First-principles data

| compound | symmetry | case | functional | energy relative to the unstrained cell [meV/atom] | uniaxial stress, positive in tension [GPa] |
|---|---|---|---|---|---|
| tetragonal Al₂AsSb | P-4m2 | +1.2% uniaxial strain along [001] | LDA | 0.734 | 0.789 |